DFT results

According to r2SCAN meta-GGA, Zr2Si (I4/mcm) has a resistivity at 300 K of a square wire 8 nm wide in r2SCAN of 19.8 μΩ cm.
According to linear response in PBEsol, Pd2Y3 (R-3) has an electron-phonon coupling λ of 0.65.
According to r2SCAN meta-GGA, Ir2NdP2 (P4/nmm) has a bulk modulus of 195 GPa.
At the r2SCAN meta-GGA level, the (101) surface of Hf2TiC2 (C2/m) shows a surface energy of 2.08 J/m2.
At the G0W0 with the Bethe-Salpeter equation (from r²SCAN) level, cristobalite-like BPO4 shows an energy of the lowest direct exciton by G0W0 and the Bethe-Salpeter equation of 10.37 eV and a calculated binding energy of the exciton that the optical gap counts of 1.32 eV.
According to r²SCAN+rVV10, Al2C4As2N2H16S7 (C2/c) has a net moment of 0.00 μB/atom.
At the r2SCAN meta-GGA level, AuAgPr2 (P21/m) shows a density of 9.03 g/cm³, an energy above competing phases of 4 meV/atom and a states at Fermi level of 0.72 per eV per atom.
At the r2SCAN meta-GGA level, the (10-17) face of FeMg2BiO6 (R3) (remark: may be polar) shows a surface energy of 1.34 J/m2.
According to r2SCAN meta-GGA, AlRh2Ca2 (Immm) has a calculated band gap of 0.00 eV.
At the the Bethe-Salpeter equation for an X-ray absorption spectrum (on r²SCAN's bands) level, RbH3P2O6 (P-1) shows a cross-section at the first peak of the P K edge by the Bethe-Salpeter equation of 0.50 Mb.
At the Eliashberg theory (on r²SCAN's linear response, with PBEsol's spin-orbit correction) level, WSc2C2 (C2/c) shows a Sommerfeld coefficient γ in r2SCAN, with any correction for spin-orbit coupling of 5.91 mJ/(mol K²), a superconducting temperature by anisotropic Eliashberg theory in r2SCAN, with any correction for spin-orbit coupling of 0.1 K, an electron-phonon coupling λ of 0.33, a superconducting temperature by isotropic Eliashberg theory of 0.0 K, a product of λ and the phonons' mean square energy in r2SCAN, with any correction for spin-orbit coupling of 737 meV² and a logarithmic mean energy of the phonons that couple in r2SCAN, with any correction for spin-orbit coupling of 34.4 meV.
According to HSEsol, CdMgTe2 (P-4m2) has an energy of formation of -0.78 eV/atom.